Relaxed structures from a DFT study of these cases:
- tricarbonyl(trimethylenemethane)ruthenium adsorbed on a full inhibitor layer of diethyl sulfide (bound by Et2S → C2H5S* + C2H5*; 2.2 per nm²) on bare TiN(100)
- the reaction [C2H5S]* + Ru(tmm)(CO)3 → [C2H5S]Ru(tmm)(CO)2* + CO (Ru(tmm)(CO)3 = tricarbonyl(trimethylenemethane)ruthenium) at a full inhibitor layer of diethyl sulfide (bound by Et2S → C2H5S* + C2H5*; 2.2 per nm²) on bare TiN(100)
- the reaction Ru(tmm)(CO)3 → Ru(tmm)(CO)2* + CO* (Ru(tmm)(CO)3 = tricarbonyl(trimethylenemethane)ruthenium) at a full inhibitor layer of diethyl sulfide (bound by Et2S → C2H5S* + C2H5*; 2.2 per nm²) on bare TiN(100)
- tricarbonyl(trimethylenemethane)ruthenium adsorbed on a full inhibitor layer of diethyl sulfide (bound by Et2S → C2H5S* + C2H5*; 2.2 per nm²), less one molecule per cell, on bare TiN(100)
- the reaction Ru(tmm)(CO)3 → Ru(tmm)(CO)2* + CO* (Ru(tmm)(CO)3 = tricarbonyl(trimethylenemethane)ruthenium) at a full inhibitor layer of diethyl sulfide (bound by Et2S → C2H5S* + C2H5*; 2.2 per nm²), less one molecule per cell, on bare TiN(100)
- the reaction [C2H5S]* + Ru(tmm)(CO)3 → [C2H5S]Ru(tmm)(CO)2* + CO (Ru(tmm)(CO)3 = tricarbonyl(trimethylenemethane)ruthenium) at a full inhibitor layer of diethyl sulfide (bound by Et2S → C2H5S* + C2H5*; 2.2 per nm²), less one molecule per cell, on bare TiN(100)

They can include metastable forms and reference structures, such as a clean host or a free molecule. Learned potentials proposed many of the starting structures, and made any amorphous part.

A slab (C19H36N80O3RuS3Ti80), relaxed in r2SCAN+rVV10 with the first 80 atoms held:
222
Lattice="13.3585 0 0 0 13.3585 0 0 0 27.5" pbc="T T F"
N 0 0 6
N 6.679 0 6
Ti 4.676 0.668 6
Ti 11.355 0.668 6
N 2.672 1.336 6
N 9.351 1.336 6
Ti 0.668 2.004 6
Ti 7.347 2.004 6
N 5.343 2.672 6
N 12.023 2.672 6
Ti 3.34 3.34 6
Ti 10.019 3.34 6
N 1.336 4.008 6
N 8.015 4.008 6
Ti 6.011 4.676 6
Ti 12.691 4.676 6
N 4.008 5.343 6
N 10.687 5.343 6
Ti 2.004 6.011 6
Ti 8.683 6.011 6
N 0 6.679 6
N 6.679 6.679 6
Ti 4.676 7.347 6
Ti 11.355 7.347 6
N 2.672 8.015 6
N 9.351 8.015 6
Ti 0.668 8.683 6
Ti 7.347 8.683 6
N 5.343 9.351 6
N 12.023 9.351 6
Ti 3.34 10.019 6
Ti 10.019 10.019 6
N 1.336 10.687 6
N 8.015 10.687 6
Ti 6.011 11.355 6
Ti 12.691 11.355 6
N 4.008 12.023 6
N 10.687 12.023 6
Ti 2.004 12.691 6
Ti 8.683 12.691 6
Ti 0 0 8.112
Ti 6.679 0 8.112
N 4.676 0.668 8.112
N 11.355 0.668 8.112
Ti 2.672 1.336 8.112
Ti 9.351 1.336 8.112
N 0.668 2.004 8.112
N 7.347 2.004 8.112
Ti 5.343 2.672 8.112
Ti 12.023 2.672 8.112
N 3.34 3.34 8.112
N 10.019 3.34 8.112
Ti 1.336 4.008 8.112
Ti 8.015 4.008 8.112
N 6.011 4.676 8.112
N 12.691 4.676 8.112
Ti 4.008 5.343 8.112
Ti 10.687 5.343 8.112
N 2.004 6.011 8.112
N 8.683 6.011 8.112
Ti 0 6.679 8.112
Ti 6.679 6.679 8.112
N 4.676 7.347 8.112
N 11.355 7.347 8.112
Ti 2.672 8.015 8.112
Ti 9.351 8.015 8.112
N 0.668 8.683 8.112
N 7.347 8.683 8.112
Ti 5.343 9.351 8.112
Ti 12.023 9.351 8.112
N 3.34 10.019 8.112
N 10.019 10.019 8.112
Ti 1.336 10.687 8.112
Ti 8.015 10.687 8.112
N 6.011 11.355 8.112
N 12.691 11.355 8.112
Ti 4.008 12.023 8.112
Ti 10.687 12.023 8.112
N 2.004 12.691 8.112
N 8.683 12.691 8.112
N 6.677 0.005 10.243
Ti 4.716 0.677 10.223
Ti 11.368 0.666 10.218
N 2.677 1.334 10.234
N 9.346 1.337 10.246
Ti 0.645 1.998 10.2
Ti 7.318 1.984 10.229
Ti 3.358 3.349 10.206
Ti 10.049 3.354 10.229
N 1.332 4.02 10.241
N 8.021 4.001 10.243
Ti 6.008 4.684 10.223
Ti 12.653 4.673 10.231
N 10.689 5.341 10.243
Ti 2.035 6.047 10.234
Ti 8.722 6.004 10.225
N 6.688 6.682 10.245
Ti 4.652 7.332 10.233
Ti 11.356 7.333 10.232
N 9.354 8.015 10.244
Ti 7.349 8.687 10.241
N 5.345 9.354 10.242
Ti 3.327 9.977 10.223
Ti 10.039 10.008 10.22
N 8.017 10.683 10.238
Ti 12.697 11.35 10.234
Ti 6.023 11.391 10.231
N 4 12.021 10.244
N 10.678 12.022 10.245
Ti 1.981 12.688 10.23
Ti 8.638 12.687 10.231
N 5.344 2.682 10.267
N 12.023 2.665 10.266
N 4.012 5.339 10.268
N 0.007 6.675 10.253
N 2.666 8.017 10.25
Ti 0.661 8.689 10.253
N 12.028 9.346 10.268
N 1.336 10.685 10.25
N 13.354 13.355 10.266
Ti 2.671 1.329 12.21
Ti 9.332 1.318 12.232
N 0.719 2.031 12.241
N 3.284 3.313 12.244
Ti 1.337 4.016 12.214
Ti 8.036 4.011 12.24
Ti 9.368 8.012 12.247
Ti 5.346 9.346 12.223
Ti 4.006 12.028 12.226
Ti 10.697 12.009 12.234
N 11.297 0.637 12.274
N 6.069 4.699 12.272
N 8.691 6.016 12.328
Ti 6.69 6.688 12.269
Ti 13.355 6.685 12.252
N 11.362 7.318 12.317
N 3.352 10.035 12.318
N 10.003 10.026 12.295
Ti 1.325 10.694 12.261
Ti 8.006 10.704 12.279
Ti 13.352 0.034 12.373
N 4.658 0.679 12.369
N 7.345 2.022 12.367
Ti 12.038 2.63 12.365
Ti 5.333 2.716 12.366
N 10.028 3.311 12.353
N 12.7 4.666 12.386
Ti 4.029 5.308 12.373
N 2.009 6.005 12.394
N 4.688 7.342 12.358
N 0.659 8.684 12.387
N 7.349 8.686 12.371
N 5.993 11.352 12.365
N 12.692 11.371 12.365
N 2.007 12.695 12.39
N 8.679 12.694 12.353
Ti 6.656 0.023 12.524
Ti 10.692 5.316 12.52
Ti 2.693 8.006 12.511
Ti 12.002 9.361 12.46
S 12.927 1.399 14.55
S 4.739 4.036 14.58
H 8.263 4.558 14.586
C 10.354 5.244 14.646
O 6.705 6.682 14.607
O 8.097 10.638 14.588
C 6.66 0.139 14.682
H 2.873 2.507 14.689
C 2.784 8.282 14.66
H 1.641 10.153 14.711
H 10.866 0.217 14.849
H 1.855 4.825 14.826
S 11.259 9.444 14.789
H 5.93 0.92 14.934
H 8.436 1.374 14.89
H 10.197 6.293 14.935
H 13.262 7.188 14.864
H 9.449 3.309 15.016
H 3.769 7.923 14.986
H 3.372 10.357 14.967
C 9.209 4.368 15.129
H 11.29 4.921 15.119
H 2.053 7.58 15.073
H 6.258 12.553 15.076
C 2.53 9.691 15.179
H 8.724 13.013 15.178
C 8.002 0.46 15.324
C 3.279 3.274 15.363
C 11.634 0.583 15.539
C 6.941 7.394 15.484
C 7.885 9.922 15.466
C 2.195 4.278 15.715
H 12.645 12.042 15.717
C 12.886 7.416 15.87
H 0.044 9.514 15.869
C 12.523 8.884 15.985
H 12.026 6.778 16.056
H 11.166 1.339 16.173
H 1.332 3.777 16.16
H 8.94 4.523 16.183
H 3.629 2.751 16.256
H 2.339 9.745 16.259
H 7.941 0.652 16.404
H 2.571 5.031 16.41
C 12.198 12.798 16.365
H 0.319 7.154 16.578
Ru 7.366 8.685 16.798
H 4.522 8.841 16.87
H 5.205 10.549 16.855
H 11.403 12.311 16.937
H 12.111 9.086 16.976
H 12.959 13.158 17.059
C 5.316 9.516 17.163
C 9.097 7.99 17.287
O 10.082 7.568 17.676
H 5.525 7.126 18.319
C 6.072 9.226 18.34
H 7.133 11.118 18.273
C 6.297 7.837 18.586
C 7.199 10.076 18.559
H 6.959 7.547 19.392
H 7.886 9.84 19.362

A slab (C19H36N80O3RuS3Ti80), relaxed in r2SCAN+rVV10 with the first 80 atoms held:
222
Lattice="13.3585 0 0 0 13.3585 0 0 0 27.5" pbc="T T F"
N 0 0 6
N 6.679 0 6
Ti 4.676 0.668 6
Ti 11.355 0.668 6
N 2.672 1.336 6
N 9.351 1.336 6
Ti 0.668 2.004 6
Ti 7.347 2.004 6
N 5.343 2.672 6
N 12.023 2.672 6
Ti 3.34 3.34 6
Ti 10.019 3.34 6
N 1.336 4.008 6
N 8.015 4.008 6
Ti 6.011 4.676 6
Ti 12.691 4.676 6
N 4.008 5.343 6
N 10.687 5.343 6
Ti 2.004 6.011 6
Ti 8.683 6.011 6
N 0 6.679 6
N 6.679 6.679 6
Ti 4.676 7.347 6
Ti 11.355 7.347 6
N 2.672 8.015 6
N 9.351 8.015 6
Ti 0.668 8.683 6
Ti 7.347 8.683 6
N 5.343 9.351 6
N 12.023 9.351 6
Ti 3.34 10.019 6
Ti 10.019 10.019 6
N 1.336 10.687 6
N 8.015 10.687 6
Ti 6.011 11.355 6
Ti 12.691 11.355 6
N 4.008 12.023 6
N 10.687 12.023 6
Ti 2.004 12.691 6
Ti 8.683 12.691 6
Ti 0 0 8.112
Ti 6.679 0 8.112
N 4.676 0.668 8.112
N 11.355 0.668 8.112
Ti 2.672 1.336 8.112
Ti 9.351 1.336 8.112
N 0.668 2.004 8.112
N 7.347 2.004 8.112
Ti 5.343 2.672 8.112
Ti 12.023 2.672 8.112
N 3.34 3.34 8.112
N 10.019 3.34 8.112
Ti 1.336 4.008 8.112
Ti 8.015 4.008 8.112
N 6.011 4.676 8.112
N 12.691 4.676 8.112
Ti 4.008 5.343 8.112
Ti 10.687 5.343 8.112
N 2.004 6.011 8.112
N 8.683 6.011 8.112
Ti 0 6.679 8.112
Ti 6.679 6.679 8.112
N 4.676 7.347 8.112
N 11.355 7.347 8.112
Ti 2.672 8.015 8.112
Ti 9.351 8.015 8.112
N 0.668 8.683 8.112
N 7.347 8.683 8.112
Ti 5.343 9.351 8.112
Ti 12.023 9.351 8.112
N 3.34 10.019 8.112
N 10.019 10.019 8.112
Ti 1.336 10.687 8.112
Ti 8.015 10.687 8.112
N 6.011 11.355 8.112
N 12.691 11.355 8.112
Ti 4.008 12.023 8.112
Ti 10.687 12.023 8.112
N 2.004 12.691 8.112
N 8.683 12.691 8.112
N 6.676 0.002 10.246
Ti 4.716 0.673 10.226
Ti 11.366 0.667 10.21
N 2.676 1.334 10.234
N 9.345 1.337 10.243
Ti 0.643 2 10.203
Ti 7.318 1.982 10.225
Ti 3.361 3.345 10.204
Ti 10.049 3.354 10.231
N 1.332 4.019 10.24
N 8.02 4 10.244
Ti 6.004 4.687 10.219
Ti 12.648 4.674 10.228
N 10.691 5.346 10.243
Ti 2.032 6.047 10.236
Ti 8.722 6.003 10.224
Ti 4.652 7.335 10.239
Ti 11.359 7.342 10.234
N 2.668 8.015 10.247
N 9.351 8.015 10.24
Ti 0.667 8.686 10.243
Ti 7.339 8.689 10.242
N 5.342 9.354 10.248
Ti 3.331 9.978 10.235
Ti 10.036 10.006 10.22
N 1.338 10.685 10.248
N 8.015 10.682 10.245
Ti 12.695 11.346 10.226
Ti 6.02 11.387 10.237
N 4 12.019 10.249
N 10.676 12.022 10.239
Ti 1.989 12.689 10.232
Ti 8.638 12.686 10.231
N 5.345 2.68 10.263
N 12.021 2.665 10.263
N 4.01 5.34 10.27
N 0.005 6.675 10.25
N 6.686 6.682 10.252
N 12.028 9.349 10.258
N 13.355 13.355 10.261
Ti 2.669 1.331 12.212
Ti 9.335 1.322 12.228
N 3.285 3.313 12.245
Ti 1.336 4.014 12.212
Ti 8.031 4.009 12.227
Ti 9.363 8.011 12.228
Ti 5.335 9.344 12.24
Ti 4.007 12.031 12.246
Ti 10.689 12.009 12.223
N 11.292 0.635 12.254
N 0.714 2.029 12.259
N 6.07 4.698 12.27
N 12.7 4.657 12.346
Ti 6.693 6.686 12.277
Ti 13.348 6.686 12.257
N 11.361 7.352 12.332
N 0.666 8.682 12.342
N 10.009 10.013 12.318
Ti 1.329 10.695 12.254
Ti 8.011 10.699 12.284
N 12.69 11.381 12.33
Ti 13.351 0.034 12.36
N 4.66 0.684 12.358
N 7.347 2.019 12.377
Ti 12.038 2.627 12.359
Ti 5.338 2.709 12.364
N 10.023 3.323 12.384
Ti 4.031 5.298 12.368
N 2.001 5.995 12.383
N 8.697 6.007 12.351
N 4.684 7.339 12.376
N 7.35 8.683 12.377
N 3.342 10.027 12.356
N 5.999 11.348 12.356
N 2.002 12.696 12.395
N 8.681 12.694 12.366
Ti 6.661 0.02 12.523
Ti 10.689 5.316 12.517
Ti 2.681 7.986 12.527
Ti 12.009 9.372 12.471
S 12.824 1.328 14.574
S 4.789 3.966 14.578
O 8.212 10.623 14.638
H 3.03 2.314 14.678
C 10.823 5.516 14.656
O 6.869 6.647 14.678
C 2.7 7.988 14.68
H 0.959 10.095 14.657
C 6.444 13.354 14.675
H 9.868 1.911 14.759
H 1.869 4.572 14.783
H 12.761 6.517 14.751
H 4.341 12.771 14.765
H 11.071 13.035 14.77
H 10.222 6.404 14.897
S 11.968 9.612 14.86
H 6.302 1.044 14.968
H 12.818 4.762 15.039
H 3.104 7.01 14.97
H 1.653 7.999 15.016
H 3.175 10.093 15.047
H 5.472 11.433 15.026
H 0.006 11.573 14.956
H 10.315 4.657 15.116
H 4.566 9.021 15.111
H 7.402 13.034 15.103
C 12.23 5.664 15.212
C 5.309 12.497 15.221
C 0.14 10.529 15.253
C 11.408 0.514 15.395
C 3.373 3.113 15.351
C 3.495 9.094 15.357
C 7.324 7.282 15.528
C 8.184 9.84 15.486
C 10.258 1.461 15.681
C 2.222 4.043 15.679
H 1.382 3.492 16.106
H 9.435 0.945 16.182
H 11.785 0.073 16.321
H 10.584 2.294 16.307
H 3.747 2.619 16.25
H 12.258 5.877 16.287
H 5.151 12.607 16.303
H 2.533 4.821 16.379
H 3.425 9.065 16.451
C 0.497 10.43 16.725
Ru 7.984 8.511 16.815
H 1.404 11.001 16.937
H 0.664 9.391 17.013
C 9.817 7.935 17.072
H 13.046 10.826 17.34
O 10.845 7.609 17.439
H 5.73 10.161 17.39
H 5.227 8.396 17.473
C 5.998 9.139 17.627
H 7.868 10.862 18.426
H 6.621 6.748 18.601
C 6.999 8.884 18.615
C 8.076 9.822 18.64
C 7.375 7.511 18.738
H 8.931 9.625 19.276
H 8.211 7.251 19.376

A slab (C12H30N80S3Ti80), relaxed in r2SCAN+rVV10 with the first 80 atoms held:
205
Lattice="13.3585 0 0 0 13.3585 0 0 0 25" pbc="T T F"
N 0 0 6
N 6.679 0 6
Ti 4.676 0.668 6
Ti 11.355 0.668 6
N 2.672 1.336 6
N 9.351 1.336 6
Ti 0.668 2.004 6
Ti 7.347 2.004 6
N 5.343 2.672 6
N 12.023 2.672 6
Ti 3.34 3.34 6
Ti 10.019 3.34 6
N 1.336 4.008 6
N 8.015 4.008 6
Ti 6.011 4.676 6
Ti 12.691 4.676 6
N 4.008 5.343 6
N 10.687 5.343 6
Ti 2.004 6.011 6
Ti 8.683 6.011 6
N 0 6.679 6
N 6.679 6.679 6
Ti 4.676 7.347 6
Ti 11.355 7.347 6
N 2.672 8.015 6
N 9.351 8.015 6
Ti 0.668 8.683 6
Ti 7.347 8.683 6
N 5.343 9.351 6
N 12.023 9.351 6
Ti 3.34 10.019 6
Ti 10.019 10.019 6
N 1.336 10.687 6
N 8.015 10.687 6
Ti 6.011 11.355 6
Ti 12.691 11.355 6
N 4.008 12.023 6
N 10.687 12.023 6
Ti 2.004 12.691 6
Ti 8.683 12.691 6
Ti 0 0 8.112
Ti 6.679 0 8.112
N 4.676 0.668 8.112
N 11.355 0.668 8.112
Ti 2.672 1.336 8.112
Ti 9.351 1.336 8.112
N 0.668 2.004 8.112
N 7.347 2.004 8.112
Ti 5.343 2.672 8.112
Ti 12.023 2.672 8.112
N 3.34 3.34 8.112
N 10.019 3.34 8.112
Ti 1.336 4.008 8.112
Ti 8.015 4.008 8.112
N 6.011 4.676 8.112
N 12.691 4.676 8.112
Ti 4.008 5.343 8.112
Ti 10.687 5.343 8.112
N 2.004 6.011 8.112
N 8.683 6.011 8.112
Ti 0 6.679 8.112
Ti 6.679 6.679 8.112
N 4.676 7.347 8.112
N 11.355 7.347 8.112
Ti 2.672 8.015 8.112
Ti 9.351 8.015 8.112
N 0.668 8.683 8.112
N 7.347 8.683 8.112
Ti 5.343 9.351 8.112
Ti 12.023 9.351 8.112
N 3.34 10.019 8.112
N 10.019 10.019 8.112
Ti 1.336 10.687 8.112
Ti 8.015 10.687 8.112
N 6.011 11.355 8.112
N 12.691 11.355 8.112
Ti 4.008 12.023 8.112
Ti 10.687 12.023 8.112
N 2.004 12.691 8.112
N 8.683 12.691 8.112
N 6.676 0.002 10.245
Ti 4.717 0.675 10.227
Ti 11.366 0.667 10.212
N 2.676 1.334 10.235
N 9.346 1.339 10.243
Ti 0.643 2.001 10.203
Ti 7.32 1.982 10.226
Ti 3.358 3.345 10.204
Ti 10.048 3.352 10.234
N 1.33 4.019 10.241
N 8.022 4.001 10.244
Ti 6.002 4.679 10.213
Ti 12.645 4.676 10.231
N 10.693 5.346 10.245
Ti 2.031 6.045 10.235
Ti 8.735 6.001 10.22
N 6.686 6.68 10.244
Ti 4.641 7.339 10.227
Ti 11.358 7.344 10.24
N 2.666 8.015 10.246
N 9.351 8.015 10.244
Ti 0.667 8.686 10.246
Ti 7.339 8.689 10.228
N 5.341 9.354 10.246
Ti 3.329 9.979 10.237
Ti 10.046 10.001 10.219
N 1.338 10.685 10.25
N 8.016 10.685 10.243
Ti 12.695 11.345 10.229
Ti 6.008 11.39 10.23
N 3.998 12.021 10.249
N 10.676 12.021 10.239
Ti 1.991 12.687 10.235
Ti 8.641 12.695 10.226
N 5.345 2.68 10.263
N 12.021 2.665 10.265
N 4.009 5.339 10.268
N 0.005 6.675 10.252
N 12.03 9.349 10.263
N 13.356 13.354 10.262
Ti 2.668 1.332 12.212
Ti 9.332 1.322 12.232
N 3.284 3.312 12.244
Ti 1.337 4.013 12.216
Ti 8.032 4.014 12.228
Ti 6.691 6.693 12.223
Ti 9.358 8.014 12.239
Ti 5.335 9.342 12.242
Ti 8.004 10.69 12.234
Ti 10.684 12.007 12.225
N 11.289 0.634 12.252
N 0.715 2.028 12.259
N 6.074 4.706 12.264
Ti 13.351 6.683 12.26
N 11.36 7.354 12.336
N 0.675 8.677 12.342
N 10.001 10.017 12.343
Ti 1.332 10.696 12.262
N 6.005 11.345 12.348
N 12.687 11.38 12.331
Ti 4.009 12.032 12.251
Ti 13.353 0.034 12.361
N 4.663 0.686 12.357
N 7.347 2.019 12.379
Ti 12.037 2.627 12.363
Ti 5.342 2.708 12.364
N 10.023 3.325 12.385
N 12.7 4.657 12.353
Ti 4.034 5.299 12.365
N 2.002 5.994 12.379
N 8.686 6.011 12.365
N 4.692 7.334 12.361
N 7.347 8.684 12.387
N 3.342 10.026 12.359
N 2.002 12.698 12.395
N 8.678 12.685 12.371
Ti 6.665 0.012 12.526
Ti 10.693 5.319 12.534
Ti 2.681 7.989 12.533
Ti 12.015 9.37 12.491
S 12.822 1.321 14.568
S 4.808 3.989 14.559
H 1.072 10.078 14.585
H 9.864 1.873 14.732
H 3.086 2.308 14.708
C 10.829 5.528 14.665
H 12.757 6.563 14.741
C 2.817 7.948 14.678
H 4.308 12.84 14.725
C 6.447 13.292 14.669
H 1.876 4.548 14.754
H 11.094 13.004 14.758
H 10.2 6.388 14.932
H 3.132 6.925 14.92
H 4.792 8.846 14.892
S 12.089 9.574 14.877
H 0.1 11.555 14.869
H 6.389 0.979 14.998
H 5.36 11.435 14.993
H 10.356 4.646 15.116
H 12.837 4.818 15.084
H 1.805 8.06 15.091
H 7.376 12.882 15.089
C 12.233 5.716 15.222
H 3.463 9.977 15.152
C 0.26 10.521 15.191
C 5.252 12.504 15.19
C 3.776 8.943 15.314
C 11.411 0.491 15.382
C 3.407 3.134 15.358
C 10.245 1.42 15.657
C 2.235 4.045 15.662
H 9.423 0.891 16.143
H 1.404 3.482 16.091
H 11.788 0.059 16.312
H 10.551 2.253 16.293
H 3.792 2.675 16.271
H 2.522 4.843 16.35
H 12.244 5.967 16.289
H 5.089 12.61 16.27
H 3.895 8.804 16.396
C 0.673 10.478 16.652
H 1.573 11.077 16.809
H 0.878 9.454 16.969
H 13.236 10.876 17.283

A slab (C19H36N80O3RuS3Ti80), relaxed in r2SCAN+rVV10 with the first 80 atoms held:
222
Lattice="13.3585 0 0 0 13.3585 0 0 0 27.5" pbc="T T F"
N 0 0 6
N 6.679 0 6
Ti 4.676 0.668 6
Ti 11.355 0.668 6
N 2.672 1.336 6
N 9.351 1.336 6
Ti 0.668 2.004 6
Ti 7.347 2.004 6
N 5.343 2.672 6
N 12.023 2.672 6
Ti 3.34 3.34 6
Ti 10.019 3.34 6
N 1.336 4.008 6
N 8.015 4.008 6
Ti 6.011 4.676 6
Ti 12.691 4.676 6
N 4.008 5.343 6
N 10.687 5.343 6
Ti 2.004 6.011 6
Ti 8.683 6.011 6
N 0 6.679 6
N 6.679 6.679 6
Ti 4.676 7.347 6
Ti 11.355 7.347 6
N 2.672 8.015 6
N 9.351 8.015 6
Ti 0.668 8.683 6
Ti 7.347 8.683 6
N 5.343 9.351 6
N 12.023 9.351 6
Ti 3.34 10.019 6
Ti 10.019 10.019 6
N 1.336 10.687 6
N 8.015 10.687 6
Ti 6.011 11.355 6
Ti 12.691 11.355 6
N 4.008 12.023 6
N 10.687 12.023 6
Ti 2.004 12.691 6
Ti 8.683 12.691 6
Ti 0 0 8.112
Ti 6.679 0 8.112
N 4.676 0.668 8.112
N 11.355 0.668 8.112
Ti 2.672 1.336 8.112
Ti 9.351 1.336 8.112
N 0.668 2.004 8.112
N 7.347 2.004 8.112
Ti 5.343 2.672 8.112
Ti 12.023 2.672 8.112
N 3.34 3.34 8.112
N 10.019 3.34 8.112
Ti 1.336 4.008 8.112
Ti 8.015 4.008 8.112
N 6.011 4.676 8.112
N 12.691 4.676 8.112
Ti 4.008 5.343 8.112
Ti 10.687 5.343 8.112
N 2.004 6.011 8.112
N 8.683 6.011 8.112
Ti 0 6.679 8.112
Ti 6.679 6.679 8.112
N 4.676 7.347 8.112
N 11.355 7.347 8.112
Ti 2.672 8.015 8.112
Ti 9.351 8.015 8.112
N 0.668 8.683 8.112
N 7.347 8.683 8.112
Ti 5.343 9.351 8.112
Ti 12.023 9.351 8.112
N 3.34 10.019 8.112
N 10.019 10.019 8.112
Ti 1.336 10.687 8.112
Ti 8.015 10.687 8.112
N 6.011 11.355 8.112
N 12.691 11.355 8.112
Ti 4.008 12.023 8.112
Ti 10.687 12.023 8.112
N 2.004 12.691 8.112
N 8.683 12.691 8.112
N 6.677 0.005 10.239
Ti 4.709 0.663 10.226
Ti 11.367 0.671 10.21
N 2.675 1.33 10.231
N 9.347 1.339 10.242
Ti 0.642 1.994 10.196
Ti 7.315 1.985 10.209
Ti 3.36 3.34 10.198
Ti 10.052 3.359 10.228
N 1.332 4.017 10.236
N 8.022 4.004 10.237
Ti 6.01 4.708 10.229
Ti 12.649 4.67 10.224
N 10.691 5.348 10.24
Ti 2.039 6.047 10.225
Ti 8.708 6.02 10.249
N 0.003 6.674 10.247
N 2.671 8.013 10.247
Ti 0.672 8.684 10.229
Ti 3.339 9.974 10.248
Ti 10.028 10.002 10.219
Ti 12.692 11.345 10.222
Ti 6.014 11.382 10.234
N 10.677 12.023 10.236
Ti 1.989 12.683 10.235
Ti 8.64 12.686 10.229
N 5.342 2.681 10.253
N 12.021 2.665 10.263
N 4.012 5.34 10.272
N 6.684 6.687 10.252
Ti 4.668 7.338 10.255
Ti 11.349 7.347 10.252
N 9.344 8.018 10.255
Ti 7.333 8.676 10.273
N 12.026 9.346 10.261
N 5.345 9.352 10.258
N 1.338 10.684 10.254
N 8.011 10.679 10.259
N 3.997 12.015 10.255
N 13.356 13.353 10.26
Ti 2.669 1.324 12.21
Ti 9.338 1.316 12.233
N 0.718 2.028 12.232
N 3.276 3.305 12.229
Ti 1.335 4.008 12.205
Ti 8.044 3.993 12.217
Ti 13.353 6.681 12.243
Ti 10.698 12.018 12.215
N 11.296 0.635 12.266
N 7.344 2.031 12.314
N 6.053 4.666 12.258
N 12.709 4.655 12.344
N 2.001 5.979 12.348
N 8.738 5.998 12.337
Ti 9.377 8.016 12.265
N 0.669 8.672 12.3
Ti 5.3 9.333 12.289
N 10.019 10.016 12.295
Ti 1.33 10.688 12.269
Ti 8.011 10.728 12.31
N 6.012 11.402 12.291
N 12.686 11.39 12.312
Ti 4.001 12.033 12.265
Ti 13.354 0.026 12.367
N 4.654 0.679 12.368
Ti 12.034 2.623 12.365
Ti 5.33 2.714 12.355
N 10.026 3.312 12.377
Ti 4.022 5.297 12.372
Ti 6.698 6.639 12.369
N 4.661 7.335 12.389
N 11.371 7.356 12.392
N 3.328 10.011 12.384
N 1.997 12.694 12.395
N 8.682 12.696 12.369
Ti 6.659 0.054 12.509
Ti 10.7 5.312 12.534
N 7.341 8.71 12.515
Ti 12.036 9.369 12.465
Ti 2.669 7.99 12.552
C 7.207 5.945 14.382
H 9.481 10.706 14.423
S 12.933 1.403 14.534
C 6.746 0.411 14.646
H 2.936 2.33 14.645
S 4.741 3.936 14.554
H 8.919 0.695 14.722
C 10.795 5.315 14.684
H 1.329 7.325 14.708
C 2.334 7.77 14.665
C 5.4 10.489 14.671
Ru 6.827 9.259 14.767
S 12.267 10.022 14.775
H 5.86 0.995 14.92
H 7.972 2.186 14.903
H 1.825 4.59 14.851
H 12.85 6.037 14.913
H 9.598 8.384 14.94
O 4.625 11.33 14.874
H 10.193 4.469 15.039
H 10.259 6.218 15
H 3.008 6.97 14.992
C 8.563 10.808 14.996
H 11.053 13.327 14.974
H 12.657 4.304 15.145
H 6.621 12.801 15.138
C 7.996 1.12 15.151
H 8.254 11.818 15.228
C 3.324 3.096 15.332
C 12.176 5.268 15.321
O 7.646 5.401 15.283
H 1.768 9.787 15.291
C 5.735 7.899 15.485
C 11.645 0.656 15.588
C 8.771 8.487 15.64
C 2.4 8.954 15.618
C 2.215 4.051 15.724
H 11.496 7.931 15.735
H 3.413 9.34 15.717
H 10.981 1.459 15.92
H 13.213 8.194 15.996
C 12.236 8.679 16.016
C 8.4 9.808 16.009
O 5.129 7.174 16.134
H 8.135 1.06 16.239
H 3.712 2.563 16.202
H 1.386 3.511 16.186
H 8.631 7.666 16.332
H 2.581 4.815 16.413
H 12.157 5.436 16.406
H 12.911 12.481 16.426
H 2.069 8.689 16.632
C 7.225 9.914 16.815
C 12.251 13.278 16.77
H 6.833 10.9 17.036
H 12.822 0.602 17.401
C 11.951 9.24 17.399
H 10.978 9.734 17.429
H 11.462 12.823 17.375
H 7.022 9.147 17.553
H 12.708 9.972 17.682
H 11.953 8.437 18.141
